1. IrSi (space group Pnma), dissolved Hf, rich limits set by the pure elements or spontaneous vacancies, ignoring other compounds: RPBE on r2SCAN geometries (remark: the same calculation in r2SCAN missed its lab check) Q (V_Ir mechanism, equilibrium, Ir-rich, from the most stable site) 4.89 eV, equilibrium E$_a$ for Ir-vacancy-assisted diffusion from the ground-state site, Si-rich 2.53 eV
2. iridium oxide (space group P4$_2$/mnm, tetragonal), potassium impurity atoms dissolved, chemical potentials bounded by the elemental phases or spontaneous vacancy formation, competing compounds not considered: optB86b-vdW on r2SCAN geometries (remark: the same calculation in r2SCAN missed its lab check; this route is in doubt) Q (V_Ir mechanism, equilibrium, Ir-rich, from the most stable site) 6.87 eV, equilibrium E$_a$ for Ir-vacancy-assisted diffusion from the ground-state site, O-rich 4.03 eV